1. TaNi6In (P4/mmm): DFT-r2SCAN rigidity modulus 99.9 GPa, Young's modulus of elasticity 258 GPa, Poisson coefficient 0.29, mass density 11 g cm⁻³, incompressibility K 204 GPa, universal anisotropy index A^U 0.43
2. Hf2TiNi3PdAs4 (Pm): DFT-r2SCAN rigidity modulus 70.3 GPa, Young's modulus of elasticity 182 GPa, Poisson coefficient 0.29, mass density 9.43 g cm⁻³, incompressibility K 145 GPa, universal anisotropy index A^U 0.11
3. YAu6In (C2/m): DFT-r2SCAN rigidity modulus 18.3 GPa, Young's modulus of elasticity 52.1 GPa, Poisson coefficient 0.43, mass density 15.1 g cm⁻³, incompressibility K 115 GPa, universal anisotropy index A^U 1.6
4. Hf5Mn4Rh (P4/mmm): DFT-r2SCAN rigidity modulus 69.9 GPa, Young's modulus of elasticity 178 GPa, Poisson coefficient 0.27, mass density 12.2 g cm⁻³, incompressibility K 130 GPa, universal anisotropy index A^U 0.07